Q: What does r2SCAN + T-matrix and Boltzmann transport give for Ga-site Pt in wurtzite GaN (charge -1, 2 unpaired electrons, no free-carrier scattering, 1e20 defects/cm³) (remark: this method missed its lab check on dopants that give free carriers; leaves out scattering by the defect's spin or reorientation)?
A: The avg. phonon-defect scattering rate (ΔM only, f = 1 THz) is 0.17 ns⁻¹, the avg. phonon-defect scattering rate (ΔM only, f = 1.5 THz) is 1.1 ns⁻¹, the avg. phonon-defect scattering rate (ΔM only, f = 2 THz) is 5.0 ns⁻¹, the avg. phonon-defect scattering rate (ΔM only, f = 3 THz) is 100 ns⁻¹, the avg. phonon-defect scattering rate (ΔM only, f = 4 THz) is 75 ns⁻¹ and the avg. phonon-defect scattering rate (ΔM only, f = 6 THz) is 33 ns⁻¹.

Task: estimate the r2SCAN + T-matrix and Boltzmann transport result for Ca on C's site in C in Fd-3m (neutral, 1e20 defects/cm³) (remark: this method missed its lab check; rough, as its electronic state depends on the k-points; sensitive to a small gap between the defect's levels).
Answer: avg. phonon-defect scattering rate (ΔM only, f = 4 THz) 0.27 ns⁻¹, avg. phonon-defect scattering rate (ΔM only, f = 6 THz) 1.7 ns⁻¹, avg. phonon-defect scattering rate (ΔM only, f = 8 THz) 8.1 ns⁻¹, avg. phonon-defect scattering rate (ΔM only, f = 12 THz) 160 ns⁻¹, avg. phonon-defect scattering rate (ΔM only, f = 16 THz) 130 ns⁻¹ and avg. phonon-defect scattering rate (ΔM only, f = 24 THz) 70 ns⁻¹

Task: estimate the PBEsol (partly with r2SCAN force constants) + T-matrix and Boltzmann transport result for Zn-site P in zinc-blende ZnTe (charge +1, no free-carrier scattering, 1e20 defects/cm³) (remark: the same calculation in r2SCAN missed its lab check on dopants that give free carriers; from a small supercell, whose images affect the defect strongly).
Answer: avg. phonon-defect scattering rate (ΔM only, f = 0.5 THz) 0.0073 ns⁻¹, avg. phonon-defect scattering rate (ΔM only, f = 1 THz) 0.19 ns⁻¹, avg. phonon-defect scattering rate (ΔM only, f = 1.5 THz) 2.8 ns⁻¹ and avg. phonon-defect scattering rate (ΔM only, f = 2 THz) 7.1 ns⁻¹

Q: What does r2SCAN + T-matrix and Boltzmann transport give for Ga-site Li in ZnInGaO$_4$ in R3m (ordered model, charge -2, no free-carrier scattering, 1e20 defects/cm³) (remark: this method missed its lab check on dopants that give free carriers; the real, disordered material conducts heat much less well)?
A: The avg. phonon-defect scattering rate (ΔM only, f = 1.5 THz) is 0.39 ns⁻¹ and the avg. phonon-defect scattering rate (ΔM only, f = 4 THz) is 3.8 ns⁻¹.

Q: What does r2SCAN + T-matrix and Boltzmann transport give for Te on Ge's site in diamond-cubic Ge in Fd-3m (neutral, 1e20 defects/cm³) (remark: this method missed its lab check; sensitive to a small gap between the defect's levels)?
A: The avg. phonon-defect scattering rate (ΔM only, f = 0.5 THz) is 0.0065 ns⁻¹, the avg. phonon-defect scattering rate (ΔM only, f = 1 THz) is 0.13 ns⁻¹, the avg. phonon-defect scattering rate (ΔM only, f = 1.5 THz) is 1.2 ns⁻¹, the avg. phonon-defect scattering rate (ΔM only, f = 2 THz) is 13 ns⁻¹, the avg. phonon-defect scattering rate (ΔM only, f = 3 THz) is 10 ns⁻¹ and the avg. phonon-defect scattering rate (ΔM only, f = 4 THz) is 3.6 ns⁻¹.

Task: estimate the r2SCAN + T-matrix and Boltzmann transport result for a substitutional Br dopant in diamond cubic Si in Fd$\bar{3}$m (charge +2, 1 unpaired electron, no free-carrier scattering, 1e20 defects/cm³) (remark: this method missed its lab check on dopants that give free carriers; leaves out scattering by the defect's spin or reorientation; rough, as an atom is too loosely held to be harmonic).
Answer: avg. phonon-defect scattering rate (ΔM only, f = 1 THz) 0.099 ns⁻¹, avg. phonon-defect scattering rate (ΔM only, f = 1.5 THz) 0.61 ns⁻¹, avg. phonon-defect scattering rate (ΔM only, f = 2 THz) 2.7 ns⁻¹, avg. phonon-defect scattering rate (ΔM only, f = 3 THz) 60 ns⁻¹, avg. phonon-defect scattering rate (ΔM only, f = 4 THz) 89 ns⁻¹ and avg. phonon-defect scattering rate (ΔM only, f = 6 THz) 44 ns⁻¹